Computed values

one H2S molecule on free-standing monolayer h-BN with a triangular nine-atom hole (six B and three N) whose 9 rim atoms each carry one H
functional: r2SCAN+rVV10
remark: r2SCAN+rVV10 missed its lab check on the few such cases measured; only a gas that has settled in a well meets a barrier
energy relative to the free gas (at the transition state for passing through): -0.008 eV

one N2 molecule on free-standing graphene with a six-atom hole (one ring) whose 6 rim atoms are replaced by O
functional: r2SCAN+rVV10
remark: r2SCAN+rVV10 missed its lab check on the few such cases measured
energy relative to the free gas (at the transition state for passing through): 0.080 eV
adsorption energy (in its physisorption well, negative if bound): -0.130 eV
barrier to pass through the sheet from its physisorption well: 0.211 eV